Computed values

amorphous phase of In-Ga-Zn-O with 2:1:1 cation stoichiometry, In atom (bonded to 4 O at 2.01 to 2.11 Å), quenched sample no. 8, free of defects | DFT-r2SCAN (remark: such values missed their lab check, which had only other elements; a learned potential made the glass) | ¹¹⁵In quadrupolar coupling constant C_Q: -188 MHz | η (EFG): 0.79
In-Zn-O in the amorphous phase (In:Zn at. ratio 1:3), In atom (bonded to 6 O at 2.13 to 2.26 Å), quenched sample no. 5, free of defects | DFT-r2SCAN (remark: such values missed their lab check, which had only other elements; a learned potential made the glass) | ¹¹⁵In quadrupolar coupling constant C_Q: -153 MHz | η (EFG): 0.78
In-Ga-O in the amorphous phase (In:Ga at. ratio 1:2), In atom (bonded to 5 O; 3.17 Å from the defect) at interstitial H (charge -1; as H on metal; nearest metals Ga at 1.6 Å, Ga at 2.0 Å, Ga at 2.9 Å, Ga at 3.0 Å and In at 3.1 Å) | HSE06 on r2SCAN geometries (remark: such values missed their lab check, which had only other elements; a learned potential made the glass; usually not the lowest form at this charge) | ¹¹⁵In quadrupolar coupling constant C_Q: -212 MHz
amorphous phase of In-Ga-Zn-O with 3:1:1 cation stoichiometry, In atom (bonded to 6 O; 2.65 Å from the defect) at interstitial H (charge +1; as a hydroxyl; nearest metals Zn at 2.3 Å, In at 2.6 Å, In at 2.6 Å, In at 2.6 Å and In at 3.0 Å) | HSE06 on r2SCAN geometries (remark: such values missed their lab check, which had only other elements; a learned potential made the glass; the structure isn't a minimum in HSE06; includes a lasting rearrangement of the glass) | ¹¹⁵In quadrupolar coupling constant C_Q: -187 MHz
amorphous phase of In-Ga-Zn-O with 5:1:6 cation stoichiometry, In atom (bonded to 5 O at 2.06 to 2.65 Å), quenched sample no. 5, free of defects | DFT-r2SCAN (remark: such values missed their lab check, which had only other elements; a learned potential made the glass) | ¹¹⁵In quadrupolar coupling constant C_Q: 292 MHz | η (EFG): 0.46
In-Zn-O in the amorphous phase (In:Zn at. ratio 5:1), In atom (bonded to 6 O at 2.17 to 2.33 Å), quenched sample no. 6, free of defects | HSE06 on r2SCAN geometries (remark: such values missed their lab check, which had only other elements; a learned potential made the glass) | ¹¹⁵In quadrupolar coupling constant C_Q: 192 MHz
amorphous In-Zn oxide (In:Zn = 2:1), In atom (bonded to 5 O; 3.06 Å from the defect) at interstitial H (charge -1; as a hydroxyl; nearest metals Zn at 2.4 Å, Zn at 2.5 Å, In at 2.7 Å, In at 2.8 Å and In at 3.0 Å) | HSE06 on r2SCAN geometries (remark: such values missed their lab check, which had only other elements; a learned potential made the glass; metals trap two of the electrons, and in HSE06 such forms are almost never as stable as charge +1; includes a lasting rearrangement of the glass) | ¹¹⁵In quadrupolar coupling constant C_Q: 295 MHz
amorphous phase of In-Ga-Zn-O with 5:1:3 cation stoichiometry, In atom (with a share of the trapped electrons; neighbours O at 2.14, 2.21, 2.25, 2.35 and 2.48 Å; nearest metal In at 2.84 Å; 2.5 Å from the defect) at interstitial H (charge -1; as a hydroxyl; nearest metals In at 2.5 Å, In at 2.5 Å, Zn at 2.5 Å, In at 2.6 Å and In at 2.7 Å) | LAK on r2SCAN geometries (remark: such values missed their lab check, which had only other elements; a learned potential made the glass; it may ionize in a larger cell; metals trap two of the electrons, and in HSE06 such forms are almost never as stable as charge +1; includes a lasting rearrangement of the glass) | ¹¹⁵In quadrupolar coupling constant C_Q: -155 MHz | η (EFG): 0.66
amorphous In-Ga-Zn oxide (In:Ga:Zn = 2:1:3), In atom (bonded to 5 O; to 6 O without the defect; 2.49 Å from the defect) at an O vacancy holding two H (charge +2; as one H on metal and a hydroxyl; the missing O was bonded to 4 In; nearest metals In at 2.2 Å, In at 2.2 Å, In at 2.5 Å, Zn at 3.0 Å and In at 3.1 Å) | HSE06 on r2SCAN geometries (remark: such values missed their lab check, which had only other elements; a learned potential made the glass; includes a lasting rearrangement of the glass) | ¹¹⁵In quadrupolar coupling constant C_Q: 286 MHz
amorphous phase of In-Ga-Zn-O with 1:4:1 cation stoichiometry, In atom (bonded to 6 O; 2.52 Å from the defect) at an O vacancy (charge +2; the missing O was bonded to 1 In and 3 Ga; nearest metals Ga at 2.1 Å, Ga at 2.2 Å, Ga at 2.3 Å, In at 2.5 Å and Ga at 3.1 Å) | DFT-r2SCAN (remark: such values missed their lab check, which had only other elements; a learned potential made the glass; includes a lasting rearrangement of the glass) | ¹¹⁵In quadrupolar coupling constant C_Q: 193 MHz | η (EFG): 0.80
amorphous In-Ga oxide (In:Ga = 2:1), In atom (neighbours O at 2.09, 2.14, 2.14, 2.19, 2.30 and 2.49 Å; nearest metal Ga at 3.25 Å; 2.03 Å from the defect) at an O vacancy (charge +2; the missing O was bonded to 2 In and 1 Ga; nearest metals In at 2.0 Å, In at 2.1 Å, Ga at 2.4 Å, In at 2.9 Å and Ga at 3.4 Å) | DFT-r2SCAN (remark: such values missed their lab check, which had only other elements; a learned potential made the glass; includes a lasting rearrangement of the glass) | ¹¹⁵In quadrupolar coupling constant C_Q: -237 MHz | η (EFG): 0.73
In-Ga-O in the amorphous phase (In:Ga at. ratio 3:1), In atom (bonded to 5 O; to 6 O without the defect; 3.13 Å from the defect) at an O vacancy holding two H (charge +2; as one H on metal and a hydroxyl; the missing O was bonded to 4 In; nearest metals In at 2.2 Å, In at 2.2 Å, In at 2.2 Å, In at 2.7 Å and In at 3.8 Å) | LAK on r2SCAN geometries (remark: such values missed their lab check, which had only other elements; a learned potential made the glass) | ¹¹⁵In quadrupolar coupling constant C_Q: -282 MHz
amorphous In-Ga oxide (In:Ga = 1:5), In atom (bonded to 5 O; 3.01 Å from the defect) at interstitial H (charge -1; as a hydroxyl; nearest metals Ga at 2.6 Å, Ga at 2.6 Å, Ga at 2.8 Å, Ga at 2.8 Å and In at 3.0 Å) | DFT-r2SCAN (remark: such values missed their lab check, which had only other elements; a learned potential made the glass; the structure isn't a minimum in HSE06; metals trap two of the electrons, and in HSE06 such forms are almost never as stable as charge +1; includes a lasting rearrangement of the glass; the sign means little, as η is near 1) | ¹¹⁵In quadrupolar coupling constant C_Q: -71 MHz | η (EFG): 0.95
amorphous In-Ga-Zn oxide (In:Ga:Zn = 2:3:1), In atom (bonded to 5 O; 3.58 Å from the defect) at an O vacancy holding one H (charge -1; as H on metal; the missing O was bonded to 2 In, 1 Ga and 1 Zn; nearest metals In at 2.1 Å, Zn at 2.1 Å, Ga at 2.3 Å, In at 2.9 Å and Ga at 3.4 Å) | LAK on r2SCAN geometries (remark: such values missed their lab check, which had only other elements; a learned potential made the glass; it may ionize in a larger cell; metals trap two of the electrons, and in HSE06 such forms are almost never as stable as charge +1) | ¹¹⁵In quadrupolar coupling constant C_Q: -194 MHz
amorphous phase of In-Ga-Zn-O with 10:1:1 cation stoichiometry, In atom (bonded to 4 O; 3.67 Å from the defect) at an O vacancy with one H 3.1 Å away (charge -1; as H on metal; the missing O was bonded to 4 In; the metals nearest to the vacant site are In at 1.7 Å, In at 1.9 Å, In at 2.2 Å, In at 3.1 Å and In at 3.7 Å) | HSE06 on r2SCAN geometries (remark: such values missed their lab check, which had only other elements; a learned potential made the glass; it may ionize in a larger cell; metals trap two of the electrons, and in HSE06 such forms are almost never as stable as charge +1) | ¹¹⁵In quadrupolar coupling constant C_Q: 113 MHz
amorphous In-Ga-Zn oxide (In:Ga:Zn = 3:2:1), In atom (bonded to 5 O; to 6 O without the defect; 2.37 Å from the defect) at an O vacancy (charge 0; the missing O was bonded to 2 In and 2 Ga; nearest metals Ga at 1.7 Å, Ga at 1.8 Å, In at 2.0 Å, In at 2.4 Å and In at 3.5 Å) | HSE06 on r2SCAN geometries (remark: such values missed their lab check, which had only other elements; a learned potential made the glass; includes a lasting rearrangement of the glass) | ¹¹⁵In quadrupolar coupling constant C_Q: -184 MHz
In-Zn-O in the amorphous phase (In:Zn at. ratio 1:2), In atom (bonded to 5 O; to 4 O without the defect; 3.22 Å from the defect) at an O vacancy (charge +2; the missing O was bonded to 1 In and 3 Zn; nearest metals Zn at 1.6 Å, Zn at 2.2 Å, Zn at 2.2 Å, In at 3.2 Å and In at 3.3 Å) | DFT-r2SCAN (remark: such values missed their lab check, which had only other elements; a learned potential made the glass; includes a lasting rearrangement of the glass) | ¹¹⁵In quadrupolar coupling constant C_Q: 188 MHz | η (EFG): 0.38
amorphous phase of In-Ga-Zn-O with 2:1:2 cation stoichiometry, In atom (bonded to 5 O at 2.07 to 2.24 Å), quenched sample no. 6, free of defects | HSE06 on r2SCAN geometries (remark: such values missed their lab check, which had only other elements; a learned potential made the glass) | ¹¹⁵In quadrupolar coupling constant C_Q: 268 MHz
amorphous In-Ga-Zn oxide (In:Ga:Zn = 4:1:1), In atom (with a share of the trapped electrons; neighbours O at 2.06, 2.21, 2.25 and 2.29 Å; nearest metal In at 2.87 Å; 1.88 Å from the defect) at an O vacancy (charge 0; the missing O was bonded to 3 In and 1 Zn; nearest metals In at 1.9 Å, In at 2.2 Å, Zn at 2.5 Å, In at 2.6 Å and Ga at 3.2 Å) | LAK on r2SCAN geometries (remark: such values missed their lab check, which had only other elements; a learned potential made the glass) | ¹¹⁵In quadrupolar coupling constant C_Q: -298 MHz | η (EFG): 0.41
amorphous phase of In-Ga-Zn-O with 3:1:2 cation stoichiometry, In atom (bonded to 6 O; 3.82 Å from the defect) at an O vacancy (charge 0; the missing O was bonded to 1 In and 2 Zn; nearest metals Zn at 1.7 Å, Zn at 1.8 Å, In at 1.8 Å, In at 3.2 Å and Ga at 3.5 Å) | HSE06 on r2SCAN geometries (remark: such values missed their lab check, which had only other elements; a learned potential made the glass) | ¹¹⁵In quadrupolar coupling constant C_Q: -260 MHz
In-Ga-O in the amorphous phase (In:Ga at. ratio 1:1), In atom (bonded to 6 O; 2.49 Å from the defect) at interstitial H (charge -1; as a hydroxyl; nearest metals In at 2.5 Å, In at 2.5 Å, In at 2.6 Å, In at 2.8 Å and Ga at 3.0 Å) | HSE06 on r2SCAN geometries (remark: such values missed their lab check, which had only other elements; a learned potential made the glass; metals trap two of the electrons, and in HSE06 such forms are almost never as stable as charge +1; includes a lasting rearrangement of the glass) | ¹¹⁵In quadrupolar coupling constant C_Q: -239 MHz
In-Zn-O in the amorphous phase (In:Zn at. ratio 1:1), In atom (neighbours O at 2.15, 2.19, 2.20, 2.24 and 2.28 Å; H at 1.91 Å; nearest metal Zn at 3.14 Å; 1.91 Å from the defect) at an O vacancy holding two H (charge +2; as one H on metal and a hydroxyl; the missing O was bonded to 3 In; nearest metals In at 1.9 Å, In at 2.3 Å, In at 2.7 Å, Zn at 3.3 Å and Zn at 3.4 Å) | HSE06 on r2SCAN geometries (remark: such values missed their lab check, which had only other elements; a learned potential made the glass; includes a lasting rearrangement of the glass; the sign means little, as η is near 1) | ¹¹⁵In quadrupolar coupling constant C_Q: 135 MHz | η (EFG): 0.99
amorphous phase of In-Ga-Zn-O with 1:3:2 cation stoichiometry, In atom (bonded to 6 O at 2.16 to 2.26 Å), quenched sample no. 8, free of defects | HSE06 on r2SCAN geometries (remark: such values missed their lab check, which had only other elements; a learned potential made the glass) | ¹¹⁵In quadrupolar coupling constant C_Q: -69 MHz
In2O3 in the amorphous state, In atom (bonded to 5 O; to 6 O without the defect; 3.22 Å from the defect) at interstitial H (charge -1; as a hydroxyl; nearest metals In at 2.5 Å, In at 2.6 Å, In at 2.7 Å, In at 2.8 Å and In at 2.9 Å) | HSE06 on r2SCAN geometries (remark: such values missed their lab check, which had only other elements; a learned potential made the glass; it may ionize in a larger cell; metals trap two of the electrons, and in HSE06 such forms are almost never as stable as charge +1; includes a lasting rearrangement of the glass) | ¹¹⁵In quadrupolar coupling constant C_Q: 228 MHz
amorphous phase of In-Ga-Zn-O with 1:2:1 cation stoichiometry, In atom (bonded to 5 O and 1 H; to 6 O without the defect; 1.86 Å from the defect) at an O vacancy holding two H (charge 0; as two H on metals; the missing O was bonded to 2 In, 1 Ga and 1 Zn; nearest metals Zn at 2.1 Å, In at 2.2 Å, Ga at 2.3 Å, In at 2.4 Å and In at 3.3 Å) | HSE06 on r2SCAN geometries (remark: such values missed their lab check, which had only other elements; a learned potential made the glass) | ¹¹⁵In quadrupolar coupling constant C_Q: 367 MHz
amorphous phase of In-Ga-Zn-O with 2:2:1 cation stoichiometry, In atom (bonded to 5 O; 3.20 Å from the defect) at interstitial H (charge +1; as a hydroxyl; nearest metals In at 2.7 Å, Zn at 2.9 Å, In at 3.0 Å, Zn at 3.0 Å and In at 3.0 Å) | DFT-r2SCAN (remark: such values missed their lab check, which had only other elements; a learned potential made the glass; includes a lasting rearrangement of the glass) | ¹¹⁵In quadrupolar coupling constant C_Q: 178 MHz | η (EFG): 0.81
reduced-density amorphous InGaZnO4 (ρ = 5.53 g cm⁻³), In atom (bonded to 5 O; to 4 O without the defect; 2.72 Å from the defect) at an O vacancy with one H 2.5 Å away (charge -1; as H on metal; the missing O was bonded to 4 In; the metals nearest to the vacant site are In at 1.9 Å, In at 2.0 Å, In at 2.5 Å, In at 2.7 Å and Ga at 3.6 Å) | LAK on r2SCAN geometries (remark: such values missed their lab check, which had only other elements; a learned potential made the glass; metals trap two of the electrons, and in HSE06 such forms are almost never as stable as charge +1; includes a lasting rearrangement of the glass; the sign means little, as η is near 1) | ¹¹⁵In quadrupolar coupling constant C_Q: 171 MHz